At the PET-OMAD-S (machine-learned potential) level, a (110) slab of MoPt<sub>2</sub>SiGe<sub>2</sub> (Pmc2<sub>1</sub>, no. 26) (9.9-Å-thick slab) shows a surface energy of 1.80 J/m^2.
According to PET-OMat-S (machine-learned potential), a (110) slab of RhPtNi<sub>2</sub> (P4mm, no. 99) (7.5-Å-thick slab) has a surface energy of 2.16 J/m^2.